Simulation summary

Compound & System & Method & Remark & Zn 2p core-level shift (CLS) from the mean Zn binding energy in the pristine film [eV] \\
\hline
amorphous-phase InGaZnO$_{4}$ & Zn atom (neighbours O at 1.94, 1.96, 1.97 and 2.13 Å; nearest metal Zn at 2.87 Å; 2.11 Å from the defect) at an O vacancy (charge +2; the missing O was bonded to 1 In and 3 Zn; nearest metals Zn at 2.0 Å, Zn at 2.1 Å, In at 2.3 Å, Zn at 2.6 Å and In at 3.2 Å) & LAK ΔSCF on r²SCAN geometries & not checked against measurements; a learned potential made the glass; without the cell's charged background, about 0.2 eV higher per unit of positive charge & 0.21 \\